Calculated properties

| compound | theory | remark | result |
|---|---|---|---|
| Ta$_3$Re/Al$_2$O$_3$ gate stack | r²SCAN with HSE06 band edges | a learned potential made the glass; doubtful | φ$_{Bp}$ 4.441 eV |
| NiSi$_2$(111)/single-layer BiOBr junction | r²SCAN+rVV10 with HSE06 band edges | this method failed a lab check: a barrier's change between two contacts, against spectra | φ$_{Bp}$ 3.287 eV |
| largely disordered Ba$_3$Ta/ZrO$_2$ gate stack, with 4.5 interfacial O atoms per nm² | r²SCAN with HSE06 band edges | a learned potential made the glass; doubtful | φ$_{Bp}$ 4.429 eV |
| Bi$_2$Sn$_2$O$_7$(110) [Fd-3m] contacted by Cu(110) [Fm-3m] | r²SCAN+rVV10 with HSE06 band edges | this method failed a lab check: a barrier's change between two metals on one substrate | φ$_{Bp}$ 2.94 eV |
| crystalline CrPd/Al$_2$O$_3$ gate stack, with 7 interfacial O atoms per nm² | r²SCAN with HSE06 band edges | a learned potential made the glass; doubtful | φ$_{Bp}$ 2.802 eV |
| Lu$_3$Ni/SiO$_2$ gate stack | r²SCAN with HSE06 band edges | a learned potential made the glass; doubtful | φ$_{Bp}$ 6.021 eV |
| Hf$_{0.7}$B$_{0.3}$O$_{1.85}$ in contact with GaN | r²SCAN with hybrid band edges | a learned potential made the glass | valence band offset ΔE$_v$ (positive if lower in Hf$_{0.7}$B$_{0.3}$O$_{1.85}$) 1.126 eV |
| largely disordered RuY/Al$_2$O$_3$ gate stack, with 2 interfacial O atoms per nm² | r²SCAN with HSE06 band edges | a learned potential made the glass; doubtful | φ$_{Bp}$ 4.848 eV |
| crystalline W$_3$HfC$_4$/HfO$_2$ gate stack, with 7 interfacial O atoms per nm² | r²SCAN with HSE06 band edges | a learned potential made the glass; doubtful | φ$_{Bp}$ 3.81 eV |
| amorphous SiZnO3 on GaN | r²SCAN with hybrid band edges | a learned potential made the glass | valence band offset ΔE$_v$ (positive if lower in SiZnO$_3$) 1.506 eV |
| AlFe/Al$_2$O$_3$ gate stack | r²SCAN with HSE06 band edges | a learned potential made the glass; doubtful | φ$_{Bp}$ 4.73 eV |
| crystalline Ti3Mo on amorphous Al2O3 | r²SCAN with HSE06 band edges | a learned potential made the glass; doubtful | φ$_{Bp}$ 4.721 eV |
| crystalline NbTaN$_2$/HfSiO$_4$ gate stack, with 7 interfacial O atoms per nm² | r²SCAN with HSE06 band edges | a learned potential made the glass; doubtful | φ$_{Bp}$ 2.855 eV |
| Ru$_3$Nb/SiO$_2$ gate stack | r²SCAN with HSE06 band edges | a learned potential made the glass; doubtful | φ$_{Bp}$ 5.023 eV |
| crystalline Zr$_3$TaN$_4$/HfO$_2$ gate stack, with 4.5 interfacial O atoms per nm² | r²SCAN with HSE06 band edges | a learned potential made the glass; doubtful | φ$_{Bp}$ 3.563 eV |
| FeRu/Al$_2$O$_3$ gate stack | r²SCAN with HSE06 band edges | a learned potential made the glass; doubtful | φ$_{Bp}$ 3.989 eV |
| largely disordered SrW on amorphous HfO2 with 2 O/nm² between them | r²SCAN with HSE06 band edges | a learned potential made the glass; doubtful | φ$_{Bp}$ 4.564 eV |
| crystalline HfN/HfO$_2$ gate stack | r²SCAN with HSE06 band edges | a learned potential made the glass; doubtful | φ$_{Bp}$ 2.912 eV |
| CdHf/HfSiO$_4$ gate stack | r²SCAN with HSE06 band edges | a learned potential made the glass; doubtful | φ$_{Bp}$ 4.985 eV |
| CoY on amorphous SiO2 | r²SCAN with HSE06 band edges | a learned potential made the glass; doubtful | φ$_{Bp}$ 6.176 eV |
| amorphous Si0.8Zr0.2O2 on 4H-SiC | r²SCAN with hybrid band edges | a learned potential made the glass | valence band offset ΔE$_v$ (positive if lower in Si$_{0.8}$Zr$_{0.2}$O$_2$) 3.14 eV |
| SbW/HfO$_2$ gate stack | r²SCAN with HSE06 band edges | a learned potential made the glass; doubtful | φ$_{Bp}$ 3.403 eV |
| largely disordered Y$_3$Ir/Al$_2$O$_3$ gate stack | r²SCAN with HSE06 band edges | a learned potential made the glass; doubtful | φ$_{Bp}$ 5.164 eV |
| Nb$_3$Ir/HfO$_2$ gate stack | r²SCAN with HSE06 band edges | a learned potential made the glass; doubtful | φ$_{Bp}$ 4.086 eV |